- α-quartz silica, hydrogen–hafnium defect pair (H_i–Hf_Si), net spin 1 μB at charge 0 and 0 μB at charge -1, in a metastable form at charge 0: HISS (remark: one charge is never the lowest (negative U); one vibration describes it poorly; such values missed their lab check) Huang–Rhys factor in charge state 0, starting from the geometry of charge state -1 74, effective phonon energy at charge 0, 0/-1 configuration coordinate 28 meV, Huang–Rhys factor in charge state -1, starting from the geometry of charge state 0 57, effective phonon energy at charge -1, 0/-1 configuration coordinate 55 meV, luminescence band width at 0 K for capture of an electron by the defect with charge 0 0.60 eV, 0 K emission peak width (FWHM) for capture of a VBM hole by the -1 charge state 0.68 eV
- surface-bound CH3C(CH)NH on silicon-terminated CoSi2(111): optB88-vdW//rev-vdW-DF2 (remark: the same calculation in rev-vdW-DF2 missed its lab check) formation energy relative to CH4(g), NH3(g) and H2(g) 2.08 eV
- amorphous In-Ga-Zn oxide (In:Ga:Zn = 2:1:1), O atom (bonded to 1 In, 1 Ga and 1 Zn; 2.75 Å from the defect) at interstitial H (charge +1; as a hydroxyl; nearest metals In at 2.6 Å, Ga at 2.6 Å, In at 2.7 Å, Ga at 2.8 Å and In at 2.8 Å): DFT (r2SCAN) (remark: not checked against measurements; a learned potential made the glass; without the cell's charged background, about 0.2 eV higher per unit of positive charge; with the core hole its sign may differ) initial-state oxygen 1s core-electron binding energy minus its mean value in the film without defects 0.29 eV, change in the atom's initial-state O 1s binding energy on introducing the defect -0.06 eV
- (100)-oriented Si0.5Ge0.5 in the 2×1 dimer reconstruction with one chemisorbed H at every dimer atom, surface Si atom (bonded to Si and Ge, and to 2 O of the adsorbate; 0.1 Å above the adsorbate-free surface's top heavy atom) beside reacted H2O2 (split into 2 × OH (on Si)), coverage 0.82 per nm²: HSE06 ΔSCF on r2SCAN+rVV10 geometries (remark: one random arrangement of the alloy; other products may be lower) Si 2p3/2 core-electron binding energy (CEBE) from the adsorbate-free substrate's vacuum level on a scale anchored to one measured line 105.56 eV, silicon 2p3/2 core-electron binding energy shift (ΔCEBE) from the same level in the substrate 1.56 eV